Compound, Symmetry, Theory, Remark, Result
rhombohedral CdAlBiTe, No. 160, r2SCAN with spin–orbit coupling, "The undoped crystal's own electrons and holes change the coefficient by 10 μV/K or more up to 10¹⁸ per cm³ at 300 K, up to 10¹⁹ at 600 K and up to 10¹⁹ at 900 K, and the second set's often at heavier doping and lower temperature too. Those values, of which some even have their sign reversed, hang on the gap, and on giving electrons and holes the same relaxation time. r2SCAN can close a real gap. HSE06 gives these bands a gap of 0.08 eV", "intrinsic charge-carrier density (ni, 300 K) 2.1e+17 per cm³; intrinsic charge-carrier density (ni, 600 K) 9.8e+17 per cm³; intrinsic charge-carrier density (ni, 900 K) 2.8e+18 per cm³"
triclinic AgZn₃InS₅, No. 1, r2SCAN with spin–orbit coupling, -, "intrinsic charge-carrier density (ni, 900 K) 9.9e+14 per cm³"
monoclinic LuBiO₄, No. 15, r2SCAN with spin–orbit coupling, "The undoped crystal's own electrons and holes change the coefficient by 10 μV/K or more up to 10¹⁹ per cm³ at 900 K, and the second set's often at heavier doping and lower temperature too. Those values, of which some even have their sign reversed, hang on the gap, and on giving electrons and holes the same relaxation time. r2SCAN usually makes a gap too narrow. HSE06 gives these bands a gap of 2.07 eV", "intrinsic charge-carrier density (ni, 600 K) 7.8e+15 per cm³; intrinsic charge-carrier density (ni, 900 K) 3.9e+17 per cm³"
rhombohedral SnS₂, No. 166, r2SCAN with spin–orbit coupling, -, "intrinsic charge-carrier density (ni, 900 K) 1.3e+16 per cm³"
monoclinic Cu₂ZnIn₂S₅, No. 8, r2SCAN with spin–orbit coupling, "The undoped crystal's own electrons and holes change the coefficient by 10 μV/K or more up to 10¹⁹ per cm³ at 600 K and up to 10²⁰ at 900 K, and the second set's often at heavier doping and lower temperature too. Those values, of which some even have their sign reversed, hang on the gap, and on giving electrons and holes the same relaxation time. r2SCAN usually makes a gap too narrow. HSE06 gives these bands a gap of 1.17 eV", "intrinsic charge-carrier density (ni, 300 K) 1.9e+16 per cm³; intrinsic charge-carrier density (ni, 600 K) 1e+18 per cm³; intrinsic charge-carrier density (ni, 900 K) 5.3e+18 per cm³"
trigonal WMo₂Te₂Se₄, No. 156, r2SCAN with spin–orbit coupling, "The undoped crystal's own electrons and holes change the coefficient by 10 μV/K or more up to 10¹⁹ per cm³ at 600 K and up to 10²⁰ at 900 K, and the second set's often at heavier doping and lower temperature too. Those values, of which some even have their sign reversed, hang on the gap, and on giving electrons and holes the same relaxation time. r2SCAN usually makes a gap too narrow. HSE06 gives these bands a gap of 0.69 eV", "intrinsic charge-carrier density (ni, 300 K) 1.1e+15 per cm³; intrinsic charge-carrier density (ni, 600 K) 7.1e+17 per cm³; intrinsic charge-carrier density (ni, 900 K) 8.2e+18 per cm³"
CuZn2InSe4, I-42m, r2SCAN with spin–orbit coupling, "The undoped crystal's own electrons and holes change the coefficient by 10 μV/K or more up to 10¹⁸ per cm³ at 600 K and up to 10¹⁹ at 900 K, and the second set's often at heavier doping and lower temperature too. Those values, of which some even have their sign reversed, hang on the gap, and on giving electrons and holes the same relaxation time. r2SCAN usually makes a gap too narrow. HSE06 gives these bands a gap of 1.37 eV", "intrinsic charge-carrier density (ni, 600 K) 2.9e+16 per cm³; intrinsic charge-carrier density (ni, 900 K) 5.4e+17 per cm³"
NiSiTe, Pca21, HSE06 with spin–orbit coupling, -, "intrinsic charge-carrier density (ni, 300 K) 2.5e+20 per cm³; intrinsic charge-carrier density (ni, 600 K) 2.9e+20 per cm³; intrinsic charge-carrier density (ni, 900 K) 3.6e+20 per cm³"